Computed values

Crystal; Symmetry; Theory; Remark; Result; expt.
hexagonal Fe2BP3O12; P63/m; revPBE+D3; "D3 may have made this false; in its own antiferromagnetic order"; net spin moment 0.00 Bohr magnetons per atom; -
wurtzite CdSe; P63mc; PBE; -; "unit cell dimension a 4.383 angstrom; c 7.154 angstrom"; a = 6.05 Å
cubic silver; Fm-3m; vdW-DF-cx; -; unit cell dimension a 4.065 angstrom; a = 4.086 Å (298 K)
AgInTe2; I-42d; vdW-DF2; -; "unit cell dimension a 6.791 angstrom; c 13.386 angstrom"; a = 6.42, c = 12.59 Å (chalcopyrite, 298 K)